monoclinic Ga2O3, S substitutional on O, charge +3, spin 1/2, on the O site with 3 Ga at a mean 1.91 Å, about C1 symmetry, nucleus: Ga with 5 O at 1.88 to 2.03 Å, 2.92 Å from the atom with the most spin
functional: PBEsol on HSE06 geometries
remark: this charge is never the stable one
quadrupole coupling eQVzz/h of ⁶⁹Ga: 20.3 MHz
net spin on the atom (in its Voronoi cell): 0.005 electrons

wurtzite GaN, Ca substitutional on Ga next to a P substitutional on N, charge 0, spin 1/2, about C3v symmetry, nucleus: Ga with 4 N at 1.94 to 1.95 Å, 4.48 Å from the atom with the most spin, mean of 6 alike
functional: DD-PBE0 on HSE06 geometries
quadrupole coupling eQVzz/h of ⁶⁹Ga: 3.36 MHz
net spin on the atom (in its Voronoi cell): 0.002 electrons